Computed values

According to DFT-PBE, 6H-ZnS (P63mc) (started as P63mc (form 1)) has an energy of formation of -0.80 eV/atom. In experiments on ZnS (phase not stated), the formation enthalpy is -206 kJ/mol, or -1.068 eV/atom (298 K).
According to PET-MAD-S 1.6 (machine-learned potential), NbWC2 (Pmm2) has an energy of formation of -0.32 eV/atom.
According to SevenNet-l3i5 (machine-learned potential), triclinic NaH2Sb3O9 (P-1, No. 2) has an energy of formation of -1.24 eV/atom.
According to DFT (LDA), tetragonal Al2AgCo (P4/mmm, No. 123) (remark: doubtful: it includes the strain energy of another functional's geometry) has an energy of formation of -0.36 eV/atom.
According to DFT-PBE, orthorhombic PbSnSi2O8 (Imm2, No. 44) (remark: doubtful: it includes the strain energy of another functional's geometry) has an energy of formation of -1.78 eV/atom.
At the DFT-PBE level, a sheet of Bi3SbSe6 shows an energy of formation of -0.32 eV/atom.
According to RPBE, tetragonal AgCsO (I4/mmm, No. 139) (remark: doubtful: it includes the strain energy of another functional's geometry) has an energy of formation of -0.70 eV/atom.
According to DFT (r2SCAN), monoclinic MgCd5Te6 (C2/m, No. 12) has an energy of formation of -0.49 eV/atom.
According to DFT-PBEsol, orthorhombic NiCo2Si6 (Cmcm, No. 63) has an energy of formation of -0.57 eV/atom.
At the MACE-MPA-0 (machine-learned potential) level, YSc2Al2N5 (R-3m) shows an energy of formation of -1.51 eV/atom.
At the PET-OMat-S (machine-learned potential) level, monoclinic CuCo (C2/m, No. 12) shows an energy of formation of 0.11 eV/atom.
According to DFT-PBEsol, cubic spinel In2ZnO4 has an energy of formation of -1.56 eV/atom.
At the rSCAN level, monoclinic Lu3InO6 (Pm, No. 6) (remark: doubtful: it includes the strain energy of another functional's geometry) shows an energy of formation of -3.26 eV/atom.
According to DFT-PBE, SnMgSe2 (R-3m) has an energy of formation of -0.84 eV/atom.
At the DFT-PBEsol level, monoclinic ordered Sn0.4Ge0.6Te (C2/m, No. 12) shows an energy of formation of -0.16 eV/atom.
According to vdW-DF-cx, alpha-GeSe (Pnma) has an energy of formation of -0.29 eV/atom. As measured, it has a formation enthalpy of -50.3 kJ/mol (298.15 K).